According to PET-MAD-S 1.6 (machine-learned potential), Sc₃AlN₄ [P2₁/m, No. 11] (-3.6% biaxial strain in the (001) plane, other dimensions held) has an E_strain of 50.77 meV atom⁻¹ and a mean in-plane stress σ_∥ (positive = tensile) of -23.23 GPa.
According to PBEsol, Sc₂InGa₃N₆ [Pm, No. 6] (+0.75% biaxial strain in the (010) plane) has an E_strain of 1.549 meV atom⁻¹ and a mean in-plane stress σ_∥ (positive = tensile) of 3.275 GPa.
According to MACE-MPA-0 (machine-learned potential), InGaAl₂O₆ [R3, No. 146] (+1.5% uniaxial strain along [1-100]) has an E_strain of 1.837 meV atom⁻¹ and a uniaxial stress (tension positive) of 3.871 GPa.
At the GFN1-xTB (tight binding) level, hcp copper (+1.6% biaxial strain in the (0001) plane, other dimensions held) shows an E_strain of 3.493 meV atom⁻¹ and a mean in-plane stress σ_∥ (positive = tensile) of 2.386 GPa.
At the PET-OMAD-S (machine-learned potential) level, Sr₂AsH [P4/mmm, No. 123] (-2% biaxial strain in the (001) plane) shows an E_strain of 6.854 meV atom⁻¹ and a mean in-plane stress σ_∥ (positive = tensile) of -2.212 GPa.
According to PW91, AgAl [P6̄m2, No. 187] (-1.6% biaxial strain in the (0001) plane) (remark: doubtful) has an E_strain of 2.719 meV atom⁻¹.
At the SevenNet-l3i5 (machine-learned potential) level, HfZrO4 [Cmmm] (-3% biaxial strain in the (001) plane) shows an E_strain of 24.45 meV atom⁻¹ and a mean in-plane stress σ_∥ (positive = tensile) of -10.22 GPa.
According to PBE, InGaTe₂ [I4/mcm, No. 140] (+2.4% uniaxial strain along [001]) has an E_strain of 2.696 meV atom⁻¹ and a uniaxial stress (tension positive) of 1.227 GPa.
According to rev-vdW-DF2, Ge4SSe3 [Pm] (-1% uniaxial strain along [001]) has an E_strain of 0.422 meV atom⁻¹ and a uniaxial stress (tension positive) of -0.529 GPa.
According to PBEsol, WMo₂ [P3̄m1, No. 164] (-1% biaxial strain in the (0001) plane) (remark: doubtful) has an E_strain of 4.400 meV atom⁻¹.
According to SevenNet-l3i5 (machine-learned potential), GeSiCSn [Pmn21] (+3% uniaxial strain along [100], other dimensions held) has an E_strain of 8.405 meV atom⁻¹ and a uniaxial stress (tension positive) of 5.014 GPa.
At the GFN1-xTB (tight binding) level, SnSi₂ [P3m1, No. 156] (-1.2% biaxial strain in the (0001) plane) shows an E_strain of 2.644 meV atom⁻¹ and a mean in-plane stress σ_∥ (positive = tensile) of -1.000 GPa.